Formula; Symmetry; System; Theory; Remark; E_f [eV]
MgO2Zn; R-3m, no. 166; neutral F interstitial, 28-atom cell, from the pure elements; LDA; -; 1.78
HfMoN2; P3m1; neutral N vacancy, 36-atom cell, from the pure elements; PBE; doubtful: it includes the strain energy of another functional's geometry; 0.57
alpha-cristobalite SiO2; P41212; neutral Si vacancy, 24-atom cell, O-rich; PBE; -; 7.27
2H-NbS2; P63/mmc; neutral Nb vacancy, 24-atom cell, Nb-rich; PET-MAD-S 1.6 (machine-learned potential); doubtful: it includes the strain energy of another functional's geometry; 6.17
MoS4V; P-6m2, no. 187; neutral S vacancy (next to 3 V), 24-atom cell, from the pure elements; rev-vdW-DF2; -; 1.87
CGe3Si4; Amm2, no. 38; neutral Ge vacancy (site 2 of 2), 32-atom cell, from the pure elements; BLYP; doubtful: it includes the strain energy of another functional's geometry; -0.26
Cd3MgSe4; R-3m, no. 166; neutral Mg self-interstitial, 32-atom cell, from the pure elements; r2SCAN; -; 0.54
Al10MoW; P312, no. 149; neutral Al vacancy (site 5 of 5), 36-atom cell, from the pure elements; PET-OMAD-S (machine-learned potential); -; 1.57